Simulation summary

We ran r2SCAN+rVV10 on Nb on Mo's site beside O on S's site in free-standing monolayer 2H-MoS2 (remark: a lower bound, as the guest's own compounds aren't counted; not checked against measurements) and found that its ΔE$_f$(q = 0) at the Mo-rich limit, with μ_Nb set by Nb(bcc) and μ_O by O$_2$(g) is -3.43 eV and its ΔE$_f$(q = 0) at the S-rich limit, with μ_Nb set by Nb(bcc) and μ_O by O$_2$(g) is -4.82 eV.
We ran rev-vdW-DF2 on free-standing 2H-WSe$_2$ monolayer containing Sn_W beside V_Se (remark: a lower bound, as the guest's own compounds aren't counted; not checked against measurements) and found that its neutral defect formation energy under W-rich conditions, with μ_Sn referenced to α-Sn is 4.84 eV and its neutral defect formation energy under Se-rich conditions, with μ_Sn referenced to α-Sn is 4.10 eV.
We ran HSE06 on a single Cr atom adsorbed on a suspended 2H-WS$_2$ monolayer (remark: a hybrid suits the metal reservoir poorly; not checked against measurements) and found that its neutral-state formation energy with body-centred cubic chromium as the reference phase is 2.33 eV.